{"compound": "CrVS4", "space_group": "No. 5", "method": "r²SCAN+rVV10", "hole mass within layers [m_e]": 2.1, "hole density of states mass [m_e]": 1.4, "effective density of valence states at 300 K [per cm³]": 4.3e+19, "distance to the next valence band of its spin [eV]": 0.28, "distance to the valence top of the other spin [eV]": 0.16}
{"compound": "Sc2OCl2", "space_group": "No. 12", "method": "r²SCAN+rVV10", "hole mass within layers [m_e]": 2.2, "hole density of states mass [m_e]": 4.1, "effective density of valence states at 300 K [per cm³]": 2.1e+20, "distance to the next valence band of its spin [eV]": 0.74, "distance to the valence top of the other spin [eV]": 0.36}
{"compound": "C6H16Cu2F4N2O6P2", "space_group": "No. 14", "method": "r²SCAN+rVV10", "hole mass within layers [m_e]": 23, "hole density of states mass [m_e]": 14, "effective density of valence states at 300 K [per cm³]": 1.3e+21, "distance to the next valence band of its spin [eV]": 0.00, "distance to the valence top of the other spin [eV]": 0.13}
{"compound": "C16H12CoN2O6", "space_group": "P21/c", "method": "r²SCAN+rVV10", "hole mass within layers [m_e]": 8.6, "hole density of states mass [m_e]": 5.0, "effective density of valence states at 300 K [per cm³]": 2.8e+20, "distance to the next valence band of its spin [eV]": 0.00, "distance to the valence top of the other spin [eV]": 0.65}
{"compound": "C9H10CoO9", "space_group": "P-1", "method": "r²SCAN+U+rVV10", "hole mass within layers [m_e]": 16, "hole density of states mass [m_e]": 8.8, "effective density of valence states at 300 K [per cm³]": 6.6e+20, "distance to the next valence band of its spin [eV]": 0.28, "distance to the valence top of the other spin [eV]": 0.29}
{"compound": "EuGeBr4", "space_group": "No. 5", "method": "r²SCAN+rVV10", "hole mass within layers [m_e]": 17, "hole density of states mass [m_e]": 15, "effective density of valence states at 300 K [per cm³]": 1.5e+21, "distance to the next valence band of its spin [eV]": 0.00, "distance to the valence top of the other spin [eV]": 2.62}
{"compound": "Mn5TiO12", "space_group": "No. 12", "method": "r²SCAN+U+rVV10", "hole mass within layers [m_e]": 3.6, "hole density of states mass [m_e]": 10, "effective density of valence states at 300 K [per cm³]": 8.3e+20, "distance to the next valence band of its spin [eV]": 0.03, "distance to the valence top of the other spin [eV]": 0.13}
{"compound": "CrUS4", "space_group": "No. 10", "method": "r²SCAN+rVV10", "hole mass within layers [m_e]": 13, "hole density of states mass [m_e]": 11, "effective density of valence states at 300 K [per cm³]": 9.4e+20, "distance to the next valence band of its spin [eV]": 0.28, "distance to the valence top of the other spin [eV]": 0.31}